First-principles data

Within HSE06 on r2SCAN geometries, a Ga atom (neighbours O at 1.79, 1.83 and 1.88 Å; H at 1.57 Å; nearest metal Ga at 3.00 Å; 1.57 Å from the defect) at interstitial H (charge -1; as H on metal; nearest metals Ga at 1.6 Å, In at 2.3 Å, Zn at 2.7 Å, Ga at 3.0 Å and Ga at 3.0 Å) in amorphous InGaZnO4 of low density (4.75 g/cm³) (remark: such values missed their lab check; a learned potential made the glass; usually not the lowest form at this charge; includes a lasting rearrangement of the glass) is found to have a quadrupole coupling C_Q of ⁷¹Ga of 22.4 MHz and a field-gradient asymmetry η of 0.81.